Calculated properties

a-GaZnO (Ga:Zn = 5:1), O atom (bonded to 3 Ga at 1.79 to 1.93 Å), quenched structure 8, no defects | HSE06 on r2SCAN geometries (remark: such values missed their lab check; a learned potential made the glass) | quadrupole coupling C_Q of ¹⁷O 5.50 MHz
a-InGaZnO₄, O atom (bonded to 1 In, 1 Ga and 1 Zn; 3.94 Å from the defect) at an O vacancy (charge +2; the missing O was bonded to 4 Zn; nearest metals Zn at 2.3 Å, Zn at 2.4 Å, Zn at 2.4 Å, Zn at 3.3 Å and Zn at 3.4 Å) | LAK on r2SCAN geometries (remark: such values missed their lab check; a learned potential made the glass) | quadrupole coupling C_Q of ¹⁷O 4.36 MHz
amorphous In-Zn oxide (In:Zn = 2:1), O atom (bonded to 1 In and 3 Zn at 1.95 to 2.19 Å), defect-free, quenched sample 4 | HSE06 on r2SCAN geometries (remark: such values missed their lab check; a learned potential made the glass) | quadrupole coupling C_Q of ¹⁷O 3.40 MHz
a-GaZnO (Ga:Zn = 1:1), O atom (bonded to 1 Ga and 3 Zn at 1.84 to 2.20 Å), quenched structure 8, no defects | r2SCAN (remark: such values missed their lab check; a learned potential made the glass; the sign means little, as η is near 1) | quadrupole coupling C_Q of ¹⁷O -3.34 MHz | field-gradient asymmetry η 0.92
a-InGaO (In:Ga = 1:2), O atom (bonded to 3 In and 1 Ga at 2.00 to 2.32 Å), quenched structure 7, no defects | r2SCAN (remark: such values missed their lab check; a learned potential made the glass; the sign means little, as η is near 1) | quadrupole coupling C_Q of ¹⁷O -1.91 MHz | field-gradient asymmetry η 0.99
a-InZnO (In:Zn = 1:2), O atom (bonded to 2 In and 3 Zn; 3.58 Å from the defect) at interstitial H (charge +1; as a hydroxyl; nearest metals Zn at 2.5 Å, Zn at 2.5 Å, Zn at 2.7 Å, Zn at 2.7 Å and In at 2.8 Å) | LAK on r2SCAN geometries (remark: such values missed their lab check; a learned potential made the glass) | quadrupole coupling C_Q of ¹⁷O 2.88 MHz
amorphous In-Ga oxide (In:Ga = 2:1), O atom (bonded to 2 In and 1 Ga; to 3 In and 1 Ga without the defect; 2.89 Å from the defect) at an O vacancy (charge +2; the missing O was bonded to 2 In and 1 Ga; nearest metals In at 2.0 Å, In at 2.1 Å, Ga at 2.4 Å, In at 2.9 Å and Ga at 3.4 Å) | HSE06 on r2SCAN geometries (remark: such values missed their lab check; a learned potential made the glass; includes a lasting rearrangement of the glass) | quadrupole coupling C_Q of ¹⁷O 4.48 MHz
a-In–Ga–Zn–O with cation ratio In:Ga:Zn = 1:2:1, O atom (bonded to 1 Ga and 2 Zn; to 1 In, 1 Ga and 2 Zn without the defect; 2.48 Å from the defect) at an O vacancy (charge +2; the missing O was bonded to 2 In, 1 Ga and 1 Zn; nearest metals Ga at 2.1 Å, In at 2.3 Å, Zn at 2.6 Å, In at 3.1 Å and Zn at 3.3 Å) | r2SCAN (remark: such values missed their lab check; a learned potential made the glass) | quadrupole coupling C_Q of ¹⁷O 3.65 MHz | field-gradient asymmetry η 0.88
amorphous In-Ga oxide (In:Ga = 1:1), O atom (bonded to 1 In and 2 Ga; 3.96 Å from the defect) at an O vacancy (charge +2; the missing O was bonded to 3 In; nearest metals In at 2.7 Å, In at 2.7 Å, Ga at 2.8 Å, In at 2.9 Å and In at 3.2 Å) | r2SCAN (remark: such values missed their lab check; a learned potential made the glass) | quadrupole coupling C_Q of ¹⁷O 5.82 MHz | field-gradient asymmetry η 0.28
a-In–Ga–Zn–O with cation ratio In:Ga:Zn = 2:3:1, O atom (bonded to 3 Ga; 3.58 Å from the defect) at interstitial H (charge +1; as a hydroxyl; nearest metals Ga at 2.3 Å, In at 2.6 Å, In at 2.7 Å, In at 2.9 Å and In at 2.9 Å) | LAK on r2SCAN geometries (remark: such values missed their lab check; a learned potential made the glass) | quadrupole coupling C_Q of ¹⁷O 5.06 MHz
amorphous Ga-Zn oxide (Ga:Zn = 1:2), O atom (bonded to 1 Ga and 2 Zn; 3.87 Å from the defect) at an O vacancy holding one H (charge -1; as H on metal; the missing O was bonded to 1 Ga and 2 Zn; nearest metals Zn at 1.4 Å, Ga at 1.6 Å, Zn at 2.3 Å, Zn at 3.2 Å and Zn at 3.3 Å) | LAK on r2SCAN geometries (remark: such values missed their lab check; a learned potential made the glass; metals trap two of the electrons, and in HSE06 such forms are almost never as stable as charge +1) | quadrupole coupling C_Q of ¹⁷O 4.54 MHz
a-InZnO (In:Zn = 5:1), O atom (neighbours Zn at 2.01 Å (which has 3 O), In at 2.05 Å (6 O), Zn at 2.09 Å (4 O), In at 2.18 Å (6 O); 2.76 Å from the defect) at an O vacancy (charge 0; the missing O was bonded to 1 In and 2 Zn; nearest metals Zn at 1.6 Å, Zn at 1.6 Å, In at 1.8 Å, In at 3.1 Å and In at 3.6 Å) | LAK on r2SCAN geometries (remark: such values missed their lab check; a learned potential made the glass) | quadrupole coupling C_Q of ¹⁷O 2.76 MHz | field-gradient asymmetry η 0.84
a-InZnO (In:Zn = 1:1), O atom (bonded to 1 In and 3 Zn at 1.92 to 2.22 Å), quenched structure 7, no defects | r2SCAN (remark: such values missed their lab check; a learned potential made the glass) | quadrupole coupling C_Q of ¹⁷O -3.48 MHz | field-gradient asymmetry η 0.35
amorphous Ga-Zn oxide (Ga:Zn = 1:5), O atom (bonded to 1 Ga and 3 Zn at 1.89 to 2.23 Å), defect-free, quenched sample 3 | HSE06 on r2SCAN geometries (remark: such values missed their lab check; a learned potential made the glass) | quadrupole coupling C_Q of ¹⁷O 2.83 MHz
a-In–Ga–Zn–O with cation ratio In:Ga:Zn = 2:1:1, O atom (bonded to 2 In, 1 Ga and 1 Zn; 2.86 Å from the defect) at interstitial H (charge +1; as a hydroxyl; nearest metals Ga at 2.3 Å, In at 2.6 Å, In at 2.8 Å, Ga at 3.1 Å and In at 3.2 Å) | LAK on r2SCAN geometries (remark: such values missed their lab check; a learned potential made the glass; includes a lasting rearrangement of the glass) | quadrupole coupling C_Q of ¹⁷O 2.53 MHz
a-In–Ga–Zn–O with cation ratio In:Ga:Zn = 2:1:2, O atom (bonded to 1 In, 1 Ga and 1 Zn; 2.78 Å from the defect) at an O vacancy holding two H (charge 0; as two H on metals; the missing O was bonded to 2 In and 1 Zn; nearest metals Zn at 2.0 Å, In at 2.1 Å, Zn at 2.9 Å, In at 3.1 Å and Zn at 3.4 Å) | LAK on r2SCAN geometries (remark: such values missed their lab check; a learned potential made the glass; includes a lasting rearrangement of the glass) | quadrupole coupling C_Q of ¹⁷O 3.73 MHz